First-principles data

Calculations on BaSrZrTiO6 in F-43m with PW91 (remark: doubtful: it includes the strain energy of another functional's geometry) yield an alloy formation enthalpy from the Fm-3m parent compounds Ba2ZrTiO6 and Sr2ZrTiO6 of 3.662 meV atom⁻¹.